monoclinic Bi2Si2O7 in P21/c by DFT-HSE06 → calculated direct gap Eg^dir 5.07 eV
ZnGeN2 in Pna21 by DFT-r2SCAN → κ_lat along the a axis at 300 K from the phonon Boltzmann equation in r2SCAN 55.05 W m⁻¹ K⁻¹, lattice thermal conductivity along the b axis at 300 K (BTE, r2SCAN) 52.36 W m⁻¹ K⁻¹, κph ∥ c (300 K, BTE, r2SCAN) 65.48 W m⁻¹ K⁻¹, Λ at κ_cum/κL = 0.5 (r2SCAN phonon BTE, 300 K) 490.2 nm, κL (avg., isotopically pure, 300 K, r2SCAN-BTE) 62.29 W m⁻¹ K⁻¹, relative weight of four-phonon processes in the scattering of heat-conducting phonons at 300 K (r2SCAN Boltzmann transport) 3.7 %
rhombohedral PbBi2Te2S2 in R-3m by HSE06+D3 → net magnetic moment μ 0.00 μ_B/atom
LiMn2Te3 in P6322 by DFT-r2SCAN → ρ 5.76 g/cm^3, E_compound − E_competing phases 57 meV atom⁻¹, cohesive energy 3.12 eV atom⁻¹, density of states at the Fermi level 0.32 per eV per atom
(114)-oriented orthorhombic HfZrAl5Si surface in Imm2 by DFT-r2SCAN → E_surf 1.30 J/m²
tetragonal In2PS in P4/mmm by DFT-r2SCAN → ρ 5.74 g/cm^3, E_compound − E_competing phases 125 meV atom⁻¹, cohesive energy 3.20 eV atom⁻¹, density of states at the Fermi level 0.22 per eV per atom
Ca3Y2C10 in Immm by DFT-r2SCAN → reflectance difference between polarizations at 633 nm 18 points, mean interband contribution to Im ε between 800 and 2500 nm 3.7, spectrally averaged (700–1350 nm) volume-normalised absorption of a small nanosphere in water 47.5 μm² per μm³, spectrally averaged (400–700 nm) volume-normalised absorption of a small nanosphere in water 7.9 μm² per μm³
NaMg2Bi2 in P-3m1 by r2SCAN+rVV10 → cell volume per atom 29.8 Å^3/atom
BeSnAsP in Cc by DFT-HSE06 → calculated band gap Eg 1.39 eV
orthorhombic Zr9S in Fddd by DFT-r2SCAN → net magnetic moment μ 0.00 μ_B/atom
monoclinic SrPbLuTaO6 in P21 by DFT-HSE06 → calculated direct gap Eg^dir 4.88 eV, ρ 8.78 g/cm^3, E_compound − E_competing phases 19 meV atom⁻¹
hexagonal KNaLiAs in P63mc by DFT-r2SCAN → cell volume per atom 27.5 Å^3/atom
triclinic Nb2V4O9 in P-1 by r2SCAN+DMFT at 600 K with no U on the anions, paramagnetic, at long wavelengths → long-wavelength refractive index from DMFT 2.73
(116)-oriented tetragonal LuY2Au6 surface in I4/mmm by DFT-r2SCAN → E_surf 1.22 J/m²
CaCuAg5 in I-4m2 by DFT-PBEsol → heat of formation -0.09 eV atom⁻¹
orthorhombic VTcN4H4 in Pmma by DFT-r2SCAN → heat of formation -0.50 eV atom⁻¹